Computed values

DD-RSH-CAM run on 3R-MoS2 (R3m), As on Mo's site (remark: this method missed its lab check on levels) finished: zero-phonon energy for electron capture at a centre of charge 0 = 1.21 eV, Franck–Condon shift for electron capture at charge 0 = 0.06 eV, emission peak energy for radiative electron capture in charge state 0 = 1.15 eV, free-to-bound emission linewidth at 300 K (electron capture in charge state 0) = 0.13 eV
r2SCAN meta-GGA run on InGaZnO4 (R3m) with Sn on 4% of the Ga sites (4.9×10²⁰ cm⁻³), crystal with Ga and Zn in separate layers, periodic array of neutral dopants, at the undoped r2SCAN lattice, no spin-orbit coupling (remark: not checked against measurements) finished: Fermi level position above the conduction band edge of the undoped host in the rigid-band approximation (RBA) at the same electron count = 0.788 eV, electronic density of states at EF from the undoped band structure, rigidly filled with the same number of conduction electrons = 1.1e+21 per eV per cm³
DLPNO-CCSD(T)/CBS//B3LYP-D4 plus ωB97M-V/SMD solvation run on hydrolytic P–O bond scission of PH(O)(OCH2CH3)-OCH2CH3 by H3O⁺ in aqueous acid, plus 3 explicit H2O, etchant conc. 1 M, proceeding associatively (remark: this method missed its lab check; a lower path may exist; probably too high, as the hydronium must stay beside the bond) finished: Δ‡G at 25 °C (greatest increase from the reactants or any preceding local minimum) = 122.3 kJ/mol, common logarithm of the transition-state theory (TST) rate per bond per second in 1 molar etchant at 25 °C = -8.6
DD-r2SCAN run on α-quartz SiO2 (P3221, trigonal), V_O–V_O, minimum-energy configuration at every charge state (remark: the supercell may bias an open shell's anisotropy; not checked against measurements) finished: lowest diagonal component of the elastic dipole tensor in its principal axes, for charge state -1 and a Fermi level at the valence band edge (positive if it swells the crystal) = -6.5 eV, middle eigenvalue of the elastic dipole tensor, charge state -1, EF at the valence band maximum (positive for lattice expansion) = -1.3 eV, elastic dipole tensor, max. principal value (q = -1, EF at VBM, > 0 for expansion) = 0.7 eV
RPBE ΔSCF on r2SCAN+rVV10 geometries run on gaseous trimethyl(pyrrolidino)silane (SiMe3(NC4H8)), C atom (bonded to 3 H and Si; one of 3 alike), molecule in isolation finished: carbon 1s ionisation energy referred to the vacuum level and calibrated against one measured line = 289.55 eV, shift in C 1s core ionisation energy relative to carbon attached to 4 H in CH4 gas = -1.29 eV
DFT (PBEsol) run on polar Pca2₁ HfO2 with cation-site La and anion-site F fractions of 3.12% and 1.56% respectively, fully relaxed, one Hf31LaO63F SQS, uniform shift-across (SA) switching path through Pbcm, O passing through the cation planes (remark: not checked against measurements) finished: polarisation switching barrier = 161.5 meV per formula unit, end-point energy difference of the switching path (final minus initial) at fixed dopant arrangement = -0.1 meV per formula unit, c-axis spontaneous polarization, half the polarization change on switching = 66.5 μC/cm2
rev-vdW-DF2 run on an adlayer of OH on Al-terminated Al3Ta(110), 1.4 nm² cell (remark: not checked against measurements; the surface itself rearranges; lies above a mixture of thinner and denser layers in rev-vdW-DF2) finished: mean energy of formation per adsorbate from H2O(g) and H2(g) at 6.5 per nm² = -1.44 eV, mean energy of formation per adsorbate from H2O(g) and H2(g) at 8.6 per nm² = -1.42 eV, mean energy of formation per adsorbate from H2O(g) and H2(g) at 10.8 per nm² = -1.44 eV, mean energy of formation per adsorbate from H2O(g) and H2(g) at 15.1 per nm² = -1.28 eV
LAK ΔSCF on r2SCAN geometries run on a-Ga2O3, Ga atom (with a share of the trapped electrons; neighbours O at 1.89, 1.94 and 1.95 Å; nearest metal Ga at 2.37 Å; 3.26 Å from the defect) at interstitial H (charge -1; as a hydroxyl; nearest metals Ga at 2.4 Å, Ga at 2.7 Å, Ga at 2.8 Å, Ga at 2.9 Å and Ga at 3.1 Å) (remark: not checked against measurements; a learned potential made the glass; metals trap two of the electrons, and in HSE06 such forms are almost never as stable as charge +1; without the cell's charged background, about 0.2 eV higher per unit of positive charge) finished: Ga 2p chemical shift in binding energy, referenced to the average of all Ga sites in the defect-free film = -0.60 eV
ωB97M-V/SMD//B3LYP-D4 run on third transition state in the aqueous cleavage of the Si-O bond of SiF3-OSi(CH3)3 (a cluster model of a silylated oxide or low-k film) by OH⁻, 3 further explicit waters, etchant at 1 mol/L, associative path; at this point: 2 H transfers finished: Si-O Wiberg bond order (bond to the leaving group) = 0.48, intrinsic atomic orbital (IAO) charge on the Si center = 1.92 e, IAO charge q(O) of the leaving atom = -0.94 e
r2SCAN+rVV10 run on freestanding (110)-oriented rutile GeO2 (P42/mnm) film 4 cation layers thick, bare slab, in-plane cell relaxed, areas from the unrelaxed cell (remark: not checked against measurements) finished: cation layer 1 effective coordination number (layers numbered from the surface, mean of top and bottom) = 5.2, cation layer 2 effective coordination number (layers numbered from the surface, mean of top and bottom) = 5.9
HSE06 on r2SCAN geometries run on a-InGaZnO4 at a low density of 5.53 g/cm³, O atom (bonded to 2 In and 1 Zn at 1.87 to 2.13 Å), pristine, quenched model 2 (remark: such values missed their lab check; a learned potential made the glass) finished: ¹⁷O quadrupole coupling C_Q (eQV_zz/h) = 5.70 MHz
scalar-relativistic Hartree-Fock run on Cs + Ta system (two neutral atoms in free space), lowest electronic state found, head-on collision, vs. center-of-mass energy (remark: not checked against measurements) finished: internuclear separation at closest approach for E = 300 eV = 1.021 Å, internuclear separation at closest approach for E = 1000 eV = 0.756 Å, internuclear separation at closest approach for E = 3000 eV = 0.556 Å
HSE06 on r2SCAN geometries run on amorphous In-Ga-Zn oxide (In:Ga:Zn = 2:1:3), O atom (bonded to 1 In, 1 Ga and 2 Zn; 3.90 Å from the defect) at an O vacancy (charge +2; the missing O was bonded to 2 In and 2 Zn; nearest metals Zn at 2.5 Å, Zn at 2.5 Å, In at 2.5 Å, In at 3.0 Å and Zn at 3.1 Å) (remark: such values missed their lab check; a learned potential made the glass) finished: ¹⁷O quadrupole coupling C_Q (eQV_zz/h) = -2.20 MHz
HSE06 hybrid DFT run on interstitial H near the interfaces of SiO2 on 4H-SiC(0001) and (000-1), 2.0 Å into the amorphous SiO2 from interface 2, the C face, (000-1), of 4H-SiC against SiO2, bonded to 1 O at charge +1, bonded to 1 C at charge -1 (remark: one site in one model) finished: M_tot (spin) for charge state +1 = 0.00 μB, minimum bond length at the H atom (H–O bond), charge state +1 = 1.017 Å, intrinsic atomic orbital charge, H atom, q = +1 = 0.39 e
r2SCAN+rVV10//rev-vdW-DF2 run on the reaction 27 Mo(s) + Mo(PhMe)2(g) → 14 Mo2C(s) + 8 H2(g) (remark: this method missed its lab check, putting depositions too far uphill) finished: reaction energy from total electronic energies = -7.05 eV, ΔG_rxn (200 °C, each gas at 1 bar) = -12.98 eV, ΔG_rxn (300 °C, each gas at 1 bar) = -13.78 eV, ΔG_rxn (400 °C, each gas at 1 bar) = -14.62 eV
transition-state theory on rev-vdW-DF2//r2SCAN+rVV10 run on Si(100)-(2×1), with one Cl on each dimer atom, PH3 adsorbed, 1.18 nm² cell, gas at 10 Pa (remark: not checked against measurements) finished: log10 of the equilibrium fractional coverage by the intact molecule at 250 °C, ignoring reactions = -8.5
ωB97X-D3(BJ) run on gaseous SiH(NMe2)3, name: tris(dimethylamino)silane (3DMAS) finished: zero-point energy EZP = 7.060 eV
B2GP-PLYP-D3(BJ)//ωB97X-D3(BJ) run on gas-phase dissociative ionization e⁻ + InCl2(SMe) → InCl2 + SMe⁺ + 2 e⁻ (remark: not checked against measurements) finished: reaction threshold energy from thermochemistry at 0 K = 11.91 eV
HSE06 on r2SCAN geometries run on amorphous In-Ga-Zn oxide (In:Ga:Zn = 3:1:2), O atom (bonded to 3 In at 2.02 to 2.23 Å), defect-free, quenched sample 6 (remark: such values missed their lab check; a learned potential made the glass) finished: ¹⁷O quadrupole coupling C_Q (eQV_zz/h) = 4.52 MHz
transition-state theory on r2SCAN+rVV10 run on clean molybdenum (110) surface, reaction [C4H9S]* + MoO2(acac)2 → acac* + [C4H9S]MoO2(acac) (MoO2(acac)2 = bis(acetylacetonato)dioxomolybdenum) at a full inhibitor layer of butanethiol (bound by BuSH → C4H9S* + ½ H2; 5.9 per nm²), 1.54 nm² supercell, gas pressure 10 Pa (remark: not checked against measurements; a structure isn't fully relaxed; from a constrained structure, not a true saddle; its electronic state is in doubt; with estimated vibrations) finished: lg(A/s⁻¹) for the forward reaction of the adsorbed reactant, T = 250 °C = 9.4, log10 of the first-order rate constant for reaction of the adsorbed species, in s⁻¹, at 250 °C = -52.1
r2SCAN on r2SCAN+rVV10 geometries run on 2H-MoTe2 (P63/mmc) substitutionally doped with phosphorus to 5.4×10²⁰ cm⁻³ (2.08% of the tellurium sites), ordered uncharged dopants in a bulk layered crystal, r2SCAN+rVV10-optimized lattice of the undoped material, spin-orbit effects ignored (remark: not checked against measurements; its carriers are neither clearly free nor bound) finished: doping-induced conduction band edge shift (aligned at the host cores) = 0.034 eV, Bloch spectral weight of the CB edge = 95 %, P character of the CBM = 0.3 %, minority-spin CBM minus majority-spin CBM = 0.018 eV
r2SCAN+rVV10 run on self-standing TiO2(001) film of 3 cationic layers derived from the bulk brookite structure, 9.2 x 5.4 x 5.1 Å reference cell for hkl, uncovered surfaces (remark: not checked against measurements; it may have no barrier to the lower form; only metastable; the k-mesh can miss a band edge) finished: electron affinity from the bulk CBM, averaged over both surfaces = 4.73 eV
RPBE//rev-vdW-DF2 run on reaction cyclo[C(CHC)CH(O)CHCCCH]* → cyclo[C(CH)CH(O)CHCCCH]* + C* on Ru(10-11) (remark: not checked against measurements) finished: reaction energy relative to isolated adsorbed species, without coadsorbate interactions = -0.23 eV
LAK run on C_O in W(110)/m-HfO2(010)/W(110) (O excess of 5.6 nm⁻²), 1.5 Å from the outermost electrode layer at interface 1, site with 2 Hf + 2 W nearest neighbours, areal density 9.4×10¹³ cm⁻² (remark: one site in one model) finished: number of electrons the electrode gains from the defect, from Bader analysis = -0.50, Bader effective charge of the C atom (negative = electrons gained) = -1.75 e
rev-vdW-DF2 run on Al(CH3)I2(a) → AlI2(a) + CH3(a) at the Al-terminated Al3Ti(110) surface (remark: this method puts whole depositions too far uphill) finished: reaction energy relative to isolated adsorbed species, without coadsorbate interactions = 0.23 eV
PBEsol ΔSCF on r2SCAN geometries run on GaN, O_i defect, charge 0, atom: N with 1 O at 1.46 Å and 3 Ga at 1.89 to 2.11 Å, 1.5 Å from the defect (remark: such values missed their lab check) finished: N 1s core-electron binding energy shift (ΔCEBE) relative to the pristine lattice = 0.87 eV
B2GP-PLYP-D3(BJ)//ωB97X-D3(BJ) run on gas-phase dissociative electron attachment e⁻ + Co(CO)(NO)(NCMe) → Co(CO)(NO)⁻ + MeCN, NCMe: acetonitrile (remark: not checked against measurements) finished: reaction threshold energy from thermochemistry at 0 K = -0.13 eV
rev-vdW-DF2 on r2SCAN+rVV10 geometries run on single Sb atom on free-standing 1H-MoS2 monolayer with a double O_S substitution at one S column (remark: the same calculation in r2SCAN+rVV10 missed its lab check; the saddle is unconfirmed) finished: energy at the top of the pass-through barrier, relative to the atom far from the sheet = 5.44 eV, ETS for penetration vs. adatom on the pristine sheet = 5.94 eV
PBE0-D3(BJ)/SMD//B3LYP-D4 with no outer waters run on the aqueous equilibrium [Co(HO2)(H2O)5]²⁺ + HO2⁻ ⇌ [Co(H2O2)(O2)(H2O)4]⁺ + H2O, ligand, in any protonation state: peroxide (remark: the same calculation in ωB97M-V/SMD missed its lab check; the method's mean absolute error on like measurements is 8.8 log units; a ligand is largely a radical, so the oxidation state is only formal) finished: log K for binding at 25 °C = 20.5
r2SCAN meta-GGA run on α-Al2O3 (R-3c, rhombohedral), C_i defect, overall spin moment 1 μB when the defect charge is +3, 0 μB when it is +2 (remark: the same atoms are lower as another defect; such barriers missed their lab check, and real ones can be far lower) finished: classical barrier to electron trapping by the defect in charge state +3, from configuration-coordinate curves = 2.36 eV, Marcus activation energy for electron capture by the defect in charge state +3 = 0.99 eV, classical h⁺ capture barrier (CCD curve crossing, q_initial = +2) = 0.06 eV, Marcus barrier for hole capture in charge state +2 = 0.07 eV
HSE06 on r2SCAN geometries run on amorphous 1:3:6 indium-gallium-zinc oxide, O atom (bonded to 1 In and 2 Zn at 1.86 to 2.16 Å), pristine, quenched model 2 (remark: such values missed their lab check; a learned potential made the glass) finished: ¹⁷O quadrupole coupling C_Q (eQV_zz/h) = 3.72 MHz
ωB97X-D3(BJ) run on gaseous CH2I2⁻, doublet, in loosely held pieces, anion of: diiodomethane finished: minimum stockholder (Hirshfeld) spin population at an individual I atom = 0.00, max. Hirshfeld spin on any one I atom = 0.16